formula	symmetry	system	functional	result
Pt₄Ag₇	Cm, #8	-	DFT-r2SCAN	crystal density 14.14 g/cm³; energy relative to competing phases 36 meV per atom; cohesion energy 3.92 eV/atom; D(EF) 0.38 per eV per atom
SrLa₂WO₇	P2₁/c, #14	-	DFT-r2SCAN	average volume per atom 14.2 Å3/atom
Ba2In2O5	Ima2	-	DFT-r2SCAN	calculated Kane energy at the minimum direct band gap 0.00 eV
BaGe2	Pnma	-	DFT-r2SCAN	bulk modulus B0 32 GPa
Zn₂GeS₄	I-42m, #121	-	B3LYP	net magnetic moment μ 0.00 μB per atom
BeGeAsP	Cc, #9	-	r²SCAN+rVV10	average volume per atom 18.4 Å3/atom
MgCdGe₂As₄	I-4, #82	-	DFT-r2SCAN	average volume per atom 24.9 Å3/atom
Zn5TeSe4	P3m1	-	DFT-HSE06	calculated smallest direct band-gap energy Eg,dir 1.46 eV
CsSeH	R3m, #160	-	HSE06+D3	net magnetic moment μ 0.00 μB per atom
O3-NaTiO2	R-3m	-	r²SCAN+U	bulk modulus B0 117 GPa
TlEr₃Te₂	C2/m, #12	(10-1) facet	r²SCAN+rVV10	work function φ 3.70 eV
Zr₃GaO	Cmcm, #63	-	DFT-r2SCAN	bulk modulus B0 153 GPa
ZnBe₃Se₄	R3m, #160	-	DFT-HSE06	calculated electronic band gap 3.07 eV
LiSiS₂	P2/m, #10	-	r²SCAN+rVV10	bulk modulus B0 43 GPa
TiNb₄Mo₃	R-3m, #166	(10-17) facet	DFT-PBEsol	work function φ 3.92 eV
TmCo4B	P6/mmm	-	r²SCAN+DMFT at 600 K with a fixed double counting, paramagnetic, from the conductivity under 0.5 eV	plasma energy from the DMFT conductivity integrated up to 0.5 eV 4.39 eV